First-principles data

HISS gives a Br atom occupying an O lattice site (Br_O) in α-quartz SiO2 (total magnetization (μB): 1 for q = 0, 0 for q = -1) (remark: such values missed their lab check) a vertical emission energy if radiative (electron capture at charge 0) of 0.40 eV, a vertical photoionization energy (electron release from charge -1) of 5.23 eV, a vertical emission energy if radiative (hole capture at charge -1) of 3.74 eV and a vertical photoionization energy (hole release from charge 0) of 8.57 eV.
r2SCAN+rVV10 gives monoclinic (P21/c) HfO2 where Al and Ti occupy 6.25% and 3.12% of the cation sites and compensating vacancies occupy 1.56% of the O sites (fully relaxed Hf29Al2TiO63 supercell, one special quasi-random structure) (remark: not checked against measurements) a shortest edge of the pseudocubic cell of 5.087 Å, a middle edge of the pseudocubic cell of 5.121 Å and a longest edge of the pseudocubic cell of 5.284 Å.